Calculated properties

1. AgCuCl6 (P312): SevenNet-l3i5 (machine-learned potential) elastic constant C$_{11}$ 9.17 GPa, elastic constant C$_{12}$ 42.61 GPa, elastic constant C$_{13}$ 16.93 GPa, elastic constant C$_{33}$ 30.65 GPa, elastic constant C$_{44}$ -3.75 GPa
2. CdRuPdIn (F-43m): TASK N(E) within ~0.2 eV of E$_F$ 0.407 states/eV per atom, mean Fermi speed 5.465 10⁵ m/s
3. MgZn2Se3 (P31m): PET-OMAD-S+D3(BJ) (machine-learned potential) atomic volume 22.8 A^3/atom
4. LiNa$_3$H$_4$S$_4$ (P1): LDA calculated smallest direct gap 2.979 eV
5. TiN (P-6m2): HISS N(E) within ~0.2 eV of E$_F$ 0.068 states/eV per atom, near-E$_F$ spin polarization -26.36 %, maximum local spin moment 0.688 Bohr magnetons
6. Zn$_3$ScY$_2$ (P4/mmm): r2SCAN+SOC E$_f$ -0.40 eV per atom
7. Ge$_3$Si$_6$C (Cm), -1.5% uniaxial deformation along [001]: r2SCAN+rVV10 strain energy 2.797 meV/atom, tension-positive uniaxial stress -3.203 GPa
8. In$_3$Hf$_2$La (P4/mmm): PET-OMat-S (machine-learned potential) E$_f$ -0.17 eV per atom
9. ordered InP$_{0.25}$Sb$_{0.75}$ (R3m), under biaxial strain of -1.5% in the (0001) plane: HSE06 calculated band-gap energy 0.00 eV
10. TiScP$_2$ (R-3m), pressure: 15 GPa: BEEF-vdW atomic volume 15.2 A^3/atom
11. Ge5Si3 (Cm): r2SCAN E$_f$ 0.01 eV per atom
12. HfIn$_2$Cl$_2$Br$_4$ (C2/m): PBEsol hole effective mass (harmonic mean over directions) 0.658 m0